LiPbMnO4 (Imma, No. 74) by r2SCAN+U => number of electrons in occupied 2p states per O atom 5.0, centroid of the occupied O 2p PDOS (E_VBM = 0) -3.02 eV
Sc6SnGe2Te3 (C2/m, No. 12) by r2SCAN meta-GGA => number of electrons in occupied 5p states per Te atom 4.7, occupied Te 5p band centre relative to EF -3.59 eV
LaAg2Zn10 (Fmmm, No. 69) by r2SCAN meta-GGA => number of electrons in occupied 5d states per La atom 3.3, occupied La 5d band centre relative to EF -1.91 eV, number of electrons in occupied 4f states per La atom 0.1, occupied La 4f band centre relative to EF -1.85 eV, number of electrons in occupied 4d states per Ag atom 9.8, occupied Ag 4d band centre relative to EF -5.33 eV
Ca2Ir2Si (C2/c, No. 15) by r2SCAN meta-GGA => number of electrons in occupied 5d states per Ir atom 8.4, occupied Ir 5d band centre relative to EF -2.69 eV, number of electrons in occupied 3p states per Si atom 3.0, occupied Si 3p band centre relative to EF -3.91 eV
La3Y5O12 (P1, No. 1) by r2SCAN meta-GGA => number of electrons in occupied 5d states per La atom 1.2, centroid of the occupied La 5d PDOS (E_VBM = 0) -1.87 eV, number of electrons in occupied 4f states per La atom 0.2, centroid of the occupied La 4f PDOS (E_VBM = 0) -0.97 eV, number of electrons in occupied 4d states per Y atom 1.2, centroid of the occupied Y 4d PDOS (E_VBM = 0) -1.85 eV
Cs2SnI3Cl (Immm, No. 71) by r2SCAN+rVV10 => number of electrons in occupied 5p states per Cs atom 6.0, centroid of the occupied Cs 5p PDOS (E_VBM = 0) -8.90 eV, number of electrons in occupied 5s states per Sn atom 1.9, centroid of the occupied Sn 5s PDOS (E_VBM = 0) -5.98 eV, number of electrons in occupied 5p states per Sn atom 1.6, number of electrons in occupied 5p states per I atom 5.5
Hf2GaTe (Cmcm, No. 63) by r2SCAN+rVV10 => number of electrons in occupied 5d states per Hf atom 3.1, occupied Hf 5d band centre relative to EF -2.33 eV, number of electrons in occupied 4s states per Ga atom 1.0, occupied Ga 4s band centre relative to EF -7.36 eV, number of electrons in occupied 4p states per Ga atom 2.4, occupied Ga 4p band centre relative to EF -3.17 eV
NHS7 (Pnma, No. 62) by r2SCAN+rVV10 => number of electrons in occupied 2p states per N atom 3.8, centroid of the occupied N 2p PDOS (E_VBM = 0) -5.28 eV, number of electrons in occupied 1s states per H atom 0.5, centroid of the occupied H 1s PDOS (E_VBM = 0) -7.53 eV, number of electrons in occupied 3p states per S atom 3.8, centroid of the occupied S 3p PDOS (E_VBM = 0) -2.85 eV
Sr2AgAl3 (Cm) by r2SCAN meta-GGA => number of electrons in occupied 4d states per Ag atom 9.8, occupied Ag 4d band centre relative to EF -5.03 eV, number of electrons in occupied 3p states per Al atom 2.7, occupied Al 3p band centre relative to EF -2.08 eV
Pb2IrF8 (C2/m, No. 12) by r2SCAN meta-GGA => number of electrons in occupied 2p states per F atom 5.6, centroid of the occupied F 2p PDOS (E_VBM = 0) -4.48 eV
PtC10N2H8Br2Cl2 (P-1, No. 2) by r2SCAN+rVV10 => number of electrons in occupied 2p states per C atom 2.6, centroid of the occupied C 2p PDOS (E_VBM = 0) -5.73 eV, number of electrons in occupied 4p states per Br atom 5.0, centroid of the occupied Br 4p PDOS (E_VBM = 0) -3.15 eV, number of electrons in occupied 3p states per Cl atom 5.5, centroid of the occupied Cl 3p PDOS (E_VBM = 0) -2.46 eV
Zr5Pb3P (P63/mcm, No. 193) by r2SCAN meta-GGA => number of electrons in occupied 4d states per Zr atom 3.1, occupied Zr 4d band centre relative to EF -1.92 eV, number of electrons in occupied 6s states per Pb atom 1.4, occupied Pb 6s band centre relative to EF -9.24 eV, number of electrons in occupied 6p states per Pb atom 2.9, occupied Pb 6p band centre relative to EF -2.61 eV
YHfGa3 (Cmcm, No. 63) by r2SCAN meta-GGA => number of electrons in occupied 4d states per Y atom 2.1, occupied Y 4d band centre relative to EF -2.16 eV, number of electrons in occupied 5d states per Hf atom 2.9, occupied Hf 5d band centre relative to EF -1.80 eV, number of electrons in occupied 4s states per Ga atom 1.0, occupied Ga 4s band centre relative to EF -7.18 eV
Mn2CrV3(PO4)6 (P1, No. 1) by r2SCAN+U => number of electrons in occupied 3d states per Mn atom 5.1, centroid of the occupied Mn 3d PDOS (E_VBM = 0) -3.20 eV, number of electrons in occupied 3d states per Cr atom 4.0, centroid of the occupied Cr 3d PDOS (E_VBM = 0) -3.22 eV, number of electrons in occupied 3d states per V atom 3.0, centroid of the occupied V 3d PDOS (E_VBM = 0) -3.83 eV
CH6CaN2O10Re2 (P-1, No. 2) by r2SCAN+rVV10 => number of electrons in occupied 5d states per Re atom 3.9, centroid of the occupied Re 5d PDOS (E_VBM = 0) -4.80 eV, number of electrons in occupied 2p states per C atom 1.6, centroid of the occupied C 2p PDOS (E_VBM = 0) -5.69 eV, number of electrons in occupied 2p states per O atom 4.8, centroid of the occupied O 2p PDOS (E_VBM = 0) -2.67 eV
LaAg2SnGe (I4mm, No. 107) by r2SCAN meta-GGA => number of electrons in occupied 5d states per La atom 2.1, occupied La 5d band centre relative to EF -2.33 eV, number of electrons in occupied 4f states per La atom 0.2, occupied La 4f band centre relative to EF -1.57 eV, number of electrons in occupied 4d states per Ag atom 9.8, occupied Ag 4d band centre relative to EF -5.26 eV
Nb4VSi3 (I4/mcm, No. 140) by r2SCAN meta-GGA => number of electrons in occupied 4d states per Nb atom 4.4, occupied Nb 4d band centre relative to EF -2.49 eV, number of electrons in occupied 3d states per V atom 3.9, occupied V 3d band centre relative to EF -1.77 eV, number of electrons in occupied 3p states per Si atom 2.9, occupied Si 3p band centre relative to EF -3.67 eV
Zr3NbFe8 (R3m, No. 160) by r2SCAN meta-GGA => number of electrons in occupied 4d states per Zr atom 3.2, occupied Zr 4d band centre relative to EF -2.43 eV, number of electrons in occupied 4d states per Nb atom 4.3, occupied Nb 4d band centre relative to EF -2.49 eV, number of electrons in occupied 3d states per Fe atom 6.7, occupied Fe 3d band centre relative to EF -2.63 eV
Sc5PtCu2 (I4/mcm, No. 140) by r2SCAN meta-GGA => number of electrons in occupied 3d states per Sc atom 1.9, occupied Sc 3d band centre relative to EF -1.68 eV, number of electrons in occupied 5d states per Pt atom 9.0, occupied Pt 5d band centre relative to EF -3.98 eV, number of electrons in occupied 3d states per Cu atom 9.7, occupied Cu 3d band centre relative to EF -3.57 eV
Fe2Co4Ge2C (I4/mmm) by r2SCAN meta-GGA => number of electrons in occupied 3d states per Fe atom 6.6, occupied Fe 3d band centre relative to EF -3.49 eV, number of electrons in occupied 3d states per Co atom 7.8, occupied Co 3d band centre relative to EF -2.62 eV, number of electrons in occupied 4s states per Ge atom 1.5, occupied Ge 4s band centre relative to EF -10.11 eV
V2OF5 (P1, No. 1) by r2SCAN+U => number of electrons in occupied 3d states per V atom 2.9, centroid of the occupied V 3d PDOS (E_VBM = 0) -3.14 eV, number of electrons in occupied 2p states per O atom 4.6, centroid of the occupied O 2p PDOS (E_VBM = 0) -3.90 eV, number of electrons in occupied 2p states per F atom 5.6, centroid of the occupied F 2p PDOS (E_VBM = 0) -4.98 eV
Sc3GeN (Pm-3m) by r2SCAN meta-GGA => number of electrons in occupied 3d states per Sc atom 1.8, occupied Sc 3d band centre relative to EF -2.67 eV, number of electrons in occupied 4s states per Ge atom 1.4, occupied Ge 4s band centre relative to EF -9.33 eV, number of electrons in occupied 4p states per Ge atom 3.4, occupied Ge 4p band centre relative to EF -3.10 eV
BaMg2Sb2 (P-3m1, No. 164) by r2SCAN+rVV10 => number of electrons in occupied 5p states per Ba atom 6.0, centroid of the occupied Ba 5p PDOS (E_VBM = 0) -13.36 eV, number of electrons in occupied 5s states per Sb atom 1.8, centroid of the occupied Sb 5s PDOS (E_VBM = 0) -8.57 eV, number of electrons in occupied 5p states per Sb atom 5.0, centroid of the occupied Sb 5p PDOS (E_VBM = 0) -1.66 eV
Nb4SnC2Te (P-6m2) by r2SCAN meta-GGA => number of electrons in occupied 4d states per Nb atom 4.2, occupied Nb 4d band centre relative to EF -3.43 eV, number of electrons in occupied 5s states per Sn atom 1.4, occupied Sn 5s band centre relative to EF -7.89 eV, number of electrons in occupied 5p states per Sn atom 2.7, occupied Sn 5p band centre relative to EF -3.28 eV